First-principles data

formula & space group & theory & result \\
\hline
Pb2Rb2Te2Se & C2/m & r²SCAN+rVV10 & E_above_hull 76 meV per atom; crystal binding energy relative to isolated atoms 3.01 eV atom⁻¹; D_calc 5.19 g/cc; formation energy with SOC -0.744 eV atom⁻¹ \\
Ru2LiB2 & P4/mbm & r²SCAN & real part of the dielectric function at 633 nm 7.8; imaginary part of the dielectric constant at a wavelength of 633 nm 23 \\
Mn2Ca3Ge3O12 garnet & I4_1/a & r²SCAN+U & E(VB) − E(VB−1) in the spin channel of the valence-band maximum 0.00 eV \\
Ni2Mg2Y & I4/mmm & r²SCAN & EFG Vzz (Ni) -0.32 ×10²¹ V/m²; asymmetry parameter η of the Ni EFG tensor 0.00; Ni quadrupolar coupling constant CQ (absolute value) 1.24 MHz; highest Ni NQR frequency 0.620 MHz \\
TiGeF6 & Fm-3m & r²SCAN+U & average Bader volume of Ti 6.5 Å3; average Bader volume of Ge 14.2 Å3; average Bader volume of F 16.4 Å3 \\
VCoAsO6 & P-31c & r²SCAN+U & incompressibility 159 GPa \\
SrSi(PO4)2 & C2/m & r²SCAN & Pugh ratio (K/G) 1.38; longitudinal sound velocity 7.19 km s⁻¹; transverse wave speed cT 4.36 km s⁻¹; mean sound velocity vm 4.82 km s⁻¹; ΘD 633 K; theoretical minimum κL 1.7 W/(m K) \\
Pr6Si4S17 & P-1 & r²SCAN & effective hole mass along a direction 8° from the a axis 5.3 m_e; hole effective mass at 9° from the normal to the ab plane 12 m_e; hole effective mass mh* at 5° from [010] 17 m_e \\